Relaxed structures from a DFT study of Cl on O's site next to Y on Al's site in Al2O3 (R-3c)

They can include metastable forms and reference structures, such as a clean host or a free molecule. Learned potentials proposed many of the starting structures, and made any amorphous part.

A periodic cell (Al75ClO113Y, charge +2, net moment 1 μB), relaxed in r2SCAN:
190
Lattice="4.7594 10.9914 -4.332 7.1392 -9.6175 -4.332 -11.8986 -1.3739 -4.332" pbc="T T T"
O -0.719 -1.485 -11.914
O 1.654 0.127 -11.922
O -0.928 1.369 -11.912
Al 0.013 0.039 -11.072
Al 0.027 -2.626 -10.623
Al -2.379 1.368 -10.572
Al 2.377 1.392 -10.59
O -2.197 -5.314 -9.798
O 1.12 -3.835 -9.814
O -1.656 -2.897 -9.751
O 3.22 -2.7 -9.803
O 0.744 -1.194 -9.76
O 5.512 -1.24 -9.751
O 3.317 0.046 -9.751
O 0.725 1.286 -9.753
O -1.658 5.383 -9.759
O -4.026 -1.27 -9.742
O -1.454 -0.002 -9.747
O -4.025 1.251 -9.748
O 5.494 1.259 -9.731
O -1.661 2.857 -9.741
O 3.095 2.862 -9.729
O -3.855 4.12 -9.731
O 0.903 4.111 -9.731
O -4.028 -4.053 -9.563
Y -0.155 -5.446 -9.47
Al -4.832 -5.573 -8.851
Al -2.37 -1.37 -8.903
Al 7.138 -1.385 -8.916
Al 2.388 -1.262 -8.913
Al -4.755 2.72 -8.91
Al -0.01 2.747 -8.901
Al 4.751 2.741 -8.893
Al -2.384 6.873 -8.929
Al 2.595 -3.836 -8.588
Al -4.735 8.285 -8.453
Al -4.778 -8.269 -8.429
Al -4.754 -0.017 -8.421
Al -0.005 0.012 -8.421
Al 4.775 0.018 -8.419
Al 9.528 0.002 -8.424
Al -2.376 4.119 -8.427
Al 2.364 4.115 -8.4
Al -2.469 -4.086 -8.315
O -5.667 6.914 -7.654
O -0.929 -9.612 -7.575
O -3.13 -8.355 -7.588
O -5.511 -6.782 -7.573
Cl 1.594 -5.476 -7.614
O -5.514 -4.224 -7.571
O 4.083 -4.198 -7.608
O -3.137 -2.607 -7.551
O 1.68 -2.584 -7.605
O 6.42 -2.625 -7.568
O -5.691 -1.377 -7.582
O -0.919 -1.381 -7.594
O 8.587 -1.376 -7.561
O 3.852 -1.349 -7.574
O -3.101 -0.116 -7.582
O 1.652 -0.083 -7.587
O 6.421 -0.099 -7.58
O -5.471 1.471 -7.608
O -0.727 1.484 -7.583
O 4.032 1.494 -7.568
O 8.804 1.465 -7.562
O -3.295 2.741 -7.583
O 1.453 2.749 -7.567
O 6.212 2.748 -7.552
O -0.738 4.008 -7.586
O 4.024 4.013 -7.567
O 8.783 3.992 -7.558
O -3.09 5.628 -7.615
O 1.648 5.606 -7.561
O -0.908 6.866 -7.589
O -3.084 8.157 -7.617
O -0.762 -6.791 -7.537
O -3.353 -5.508 -7.539
O -0.806 -4.215 -7.548
O -5.517 4.017 -7.519
O -7.819 5.542 -7.474
O -8.04 2.818 -7.442
Al 9.519 -2.724 -6.862
Al 0.001 -2.75 -6.75
Al -4.724 5.553 -6.835
Al -7.152 -6.881 -6.733
Al -2.42 -6.898 -6.726
Al -4.78 -2.727 -6.712
Al 4.771 -2.733 -6.73
Al -7.101 1.323 -6.721
Al -2.359 1.353 -6.743
Al 2.379 1.383 -6.736
Al 7.148 1.387 -6.731
Al 0.002 5.483 -6.749
Al 4.75 5.496 -6.746
Al -2.388 9.627 -6.742
Al 2.534 -7.103 -6.582
Al 4.764 -5.5 -6.254
Al -7.153 -1.395 -6.252
Al 2.384 -1.365 -6.259
Al 7.089 -1.315 -6.282
Al -4.671 2.72 -6.275
Al -0.001 2.738 -6.262
Al -2.31 6.91 -6.295
Al 7.14 6.874 -6.259
Al 2.378 -9.712 -6.24
Al -4.761 -5.504 -6.214
Al -0.141 -5.528 -6.187
Al -2.379 -1.376 -6.242
Al 4.759 2.742 -6.244
Al 2.375 6.866 -6.249
O -3.98 4.292 -5.463
O 0.929 -6.89 -5.392
O 5.654 -6.9 -5.414
O 3.133 -5.662 -5.38
O -1.716 -5.613 -5.375
O 7.783 -5.637 -5.425
O -8.787 -4 -5.439
O -4.038 -4.007 -5.403
O 0.707 -4.038 -5.42
O 5.465 -4.019 -5.405
O -6.217 -2.76 -5.426
O 3.291 -2.762 -5.424
O -1.465 -2.747 -5.4
O -8.801 -1.468 -5.427
O -4.032 -1.489 -5.401
O 0.733 -1.5 -5.428
O 5.47 -1.481 -5.416
O -6.426 0.04 -5.388
O -1.631 0.097 -5.42
O 3.109 0.121 -5.415
O -3.8 1.349 -5.41
O -8.604 1.431 -5.4
O 0.927 1.374 -5.415
O 5.683 1.366 -5.412
O -6.247 2.405 -5.416
O -1.645 2.625 -5.419
O 3.115 2.657 -5.385
O 0.71 4.227 -5.432
O 5.483 4.231 -5.392
O -1.451 5.504 -5.427
O 3.305 5.495 -5.39
O 0.726 6.76 -5.415
O 5.487 6.754 -5.403
O 3.126 8.326 -5.376
O 0.947 9.582 -5.399
O 3.122 -8.238 -5.343
Al 2.368 -4.142 -4.577
Al -9.52 0.019 -4.576
Al -4.759 -0.013 -4.568
Al 0.016 -0.014 -4.585
Al 4.752 0.011 -4.565
Al -2.356 4.107 -4.589
Al 2.339 4.134 -4.607
Al 4.804 8.272 -4.612
Al 4.775 -8.275 -4.542
Al -2.398 -4.108 -4.548
Al -4.755 -2.751 -4.08
Al -0.006 -2.756 -4.096
Al 4.723 -2.748 -4.093
Al -2.365 1.341 -4.102
Al 2.376 1.372 -4.095
Al -0.035 5.499 -4.116
Al 4.772 5.48 -4.124
Al 2.368 -6.873 -4.02
Al -7.122 1.353 -4.037
O 1.645 -2.871 -3.259
O 4.02 -1.26 -3.257
O 1.458 -0.001 -3.265
O -0.729 1.24 -3.256
O 1.624 2.861 -3.261
O -0.932 4.114 -3.257
O 1.61 5.392 -3.313
O 1.643 -5.385 -3.233
O -0.926 -4.126 -3.238
O 3.828 -4.133 -3.249
O -3.104 -2.862 -3.233
O -5.483 -1.286 -3.231
O -0.721 -1.275 -3.247
O -3.292 -0.02 -3.237
O -5.465 1.209 -3.203
O 4.022 1.27 -3.244
O -3.077 2.82 -3.227
Al -2.359 -1.382 -2.409
Al 2.368 -1.376 -2.429
Al -0.055 2.716 -2.416
Al 2.238 4.054 -1.978
Al 0.004 -0.002 -1.938
O 0.929 -1.359 -1.113
O -1.638 -0.132 -1.075
O 0.726 1.484 -1.094

A periodic cell (Al75ClO113Y, charge +1), relaxed in r2SCAN:
190
Lattice="4.7594 10.9914 -4.332 7.1392 -9.6175 -4.332 -11.8986 -1.3739 -4.332" pbc="T T T"
O -0.724 -1.463 -11.916
O 1.647 0.13 -11.911
O -0.933 1.386 -11.889
Al -0.004 0.007 -11.071
Al 0.006 -2.733 -10.582
Al -2.384 1.376 -10.573
Al 2.381 1.376 -10.587
O 3.092 -2.853 -9.754
O -4.005 -1.274 -9.756
O 5.502 -1.259 -9.758
O 0.726 -1.247 -9.751
O 3.305 -0.006 -9.768
O 5.497 1.251 -9.776
O -1.625 -5.327 -9.71
O -3.828 -4.113 -9.727
O 0.923 -4.114 -9.737
O -1.646 -2.84 -9.743
O -1.455 0.01 -9.741
O -4.033 1.26 -9.745
O 0.737 1.284 -9.725
O -1.659 2.857 -9.749
O 3.108 2.867 -9.726
O -3.833 4.112 -9.74
O 0.927 4.128 -9.722
O -1.656 5.387 -9.742
Al -4.76 -5.488 -8.893
Al 0.019 -5.483 -8.883
Al -2.371 -1.371 -8.907
Al 2.38 -1.373 -8.929
Al 7.152 -1.38 -8.91
Al -4.768 2.743 -8.899
Al 4.765 2.704 -8.936
Al -0.024 2.764 -8.911
Al -2.372 6.874 -8.901
Al 4.78 -0.04 -8.454
Al -2.378 -4.106 -8.409
Al 2.371 -4.123 -8.423
Al -4.746 -0.001 -8.425
Al -0.003 -0.003 -8.431
Al 9.533 0.013 -8.431
Al -2.403 4.125 -8.423
Al 2.382 4.133 -8.438
Al -4.754 8.261 -8.415
Al -4.756 -8.234 -8.35
O 4.062 1.454 -7.659
O -0.929 -9.602 -7.586
O -3.105 -8.345 -7.56
O -5.487 -6.756 -7.55
O -0.734 -6.751 -7.568
O -3.297 -5.492 -7.567
O 1.45 -5.496 -7.567
O -5.482 -4.239 -7.568
O -0.733 -4.23 -7.562
O 4.003 -4.228 -7.564
O -3.105 -2.634 -7.57
O 1.637 -2.647 -7.587
O 6.412 -2.634 -7.573
O -5.653 -1.39 -7.589
O -0.922 -1.367 -7.585
O 3.844 -1.408 -7.616
O 8.607 -1.362 -7.592
O -3.11 -0.114 -7.585
O 1.659 -0.137 -7.612
O 6.421 -0.124 -7.592
O -5.494 1.481 -7.588
O -0.739 1.481 -7.582
O 8.794 1.483 -7.581
O -3.312 2.743 -7.579
O 6.218 2.735 -7.585
O -5.465 4.019 -7.564
O -0.757 3.999 -7.61
O 8.766 4.004 -7.562
O -7.845 5.649 -7.552
O -3.114 5.618 -7.584
O -5.67 6.896 -7.566
O -0.924 6.876 -7.579
O -3.105 8.145 -7.585
O 1.488 2.779 -7.498
O 1.67 5.559 -7.462
O 3.966 4.034 -7.444
Al 2.42 1.308 -6.832
Al -7.145 1.378 -6.754
Al -2.379 9.63 -6.759
Al -7.14 -6.882 -6.729
Al -2.376 -6.858 -6.737
Al 2.358 -6.882 -6.737
Al -4.751 -2.753 -6.735
Al -0.016 -2.746 -6.744
Al 4.767 -2.748 -6.74
Al 9.524 -2.707 -6.742
Al 7.168 1.341 -6.743
Al -2.415 1.365 -6.742
Al -4.753 5.512 -6.733
Al -0.078 5.492 -6.724
Al 4.811 5.59 -6.731
Al 2.377 -9.621 -6.268
Al 2.376 -1.465 -6.292
Al -7.137 -1.382 -6.258
Al -2.388 -1.371 -6.263
Al 7.159 -1.386 -6.26
Al -0.079 2.683 -6.277
Al 4.856 2.685 -6.293
Al -2.405 6.893 -6.253
Al 2.38 7.001 -6.285
Al -4.764 -5.493 -6.241
Al -0.002 -5.489 -6.243
Al 4.674 -5.448 -6.241
Al -4.77 2.754 -6.247
Al -9.472 2.886 -6.203
Al 7.193 6.885 -6.243
O 3.188 -0.082 -5.466
O 0.946 1.302 -5.46
O 3.28 2.285 -5.48
O 3.084 -8.135 -5.408
O 0.889 -6.874 -5.387
O -1.654 -5.605 -5.388
O 3.066 -5.612 -5.402
O 7.845 -5.609 -5.39
O -8.766 -3.988 -5.415
O -4.018 -4.023 -5.387
O 0.727 -4.008 -5.414
O 5.483 -4.017 -5.398
O 3.309 -2.789 -5.419
O -6.208 -2.749 -5.415
O -1.46 -2.731 -5.428
O -8.798 -1.466 -5.422
O -4.032 -1.488 -5.416
O 0.726 -1.495 -5.43
O 5.521 -1.524 -5.419
O -6.427 0.114 -5.427
O -1.666 0.111 -5.419
O 5.738 1.325 -5.433
O -8.612 1.405 -5.416
O -3.864 1.363 -5.42
O -6.41 2.642 -5.398
O -1.699 2.613 -5.41
O -4.04 4.236 -5.405
O 0.412 4.209 -5.416
O 5.456 4.234 -5.4
O -1.531 5.547 -5.39
O 3.501 5.878 -5.425
O 0.747 6.738 -5.402
O 5.61 6.813 -5.385
O 3.126 8.436 -5.426
O 0.921 9.619 -5.425
O 5.579 -6.832 -5.343
Y 2.464 4.17 -5.172
Al -2.354 -4.095 -4.585
Al 2.365 -4.124 -4.561
Al 4.856 -0.064 -4.583
Al -9.531 0.017 -4.574
Al -4.782 -0.007 -4.584
Al -0.026 -0.016 -4.585
Al -2.399 4.129 -4.571
Al 4.781 8.262 -4.571
Al 4.72 -8.247 -4.541
Al 2.524 1.034 -4.253
Al 2.367 -6.868 -4.086
Al 4.762 -2.775 -4.083
Al -4.763 -2.745 -4.094
Al 0.017 -2.727 -4.107
Al -7.146 1.386 -4.097
Al -2.42 1.374 -4.1
Al -0.03 5.493 -4.039
Al 4.81 5.554 -4.038
O -0.913 -4.079 -3.296
O 1.664 -2.863 -3.255
O -3.107 -2.841 -3.253
O -5.493 -1.262 -3.265
O -0.733 -1.25 -3.258
O 1.461 -0.067 -3.275
O -3.322 0.006 -3.255
O 4.064 1.207 -3.27
Cl 1.596 2.715 -3.27
O 1.658 -5.383 -3.244
O 3.843 -4.136 -3.239
O 4.049 -1.286 -3.243
O -5.504 1.261 -3.249
O -0.782 1.253 -3.227
O -3.136 2.858 -3.239
O -0.986 4.125 -3.201
O 3.883 4.168 -3.217
O 1.623 5.423 -3.197
Al 2.392 -1.399 -2.393
Al -2.381 -1.326 -2.411
Al -0.284 2.728 -2.248
Al -0.006 -0.013 -1.917
O 0.932 -1.361 -1.082
O -1.664 -0.075 -1.083
O 0.664 1.485 -1.042
